According to DFT-r2SCAN, Fe2CoRh (Fm-3m) (remark: doubtful: it includes the strain energy of another functional's geometry) has a mixing enthalpy with respect to Pm-3m FeRh and Pm-3m FeCo of 33.13 meV per atom.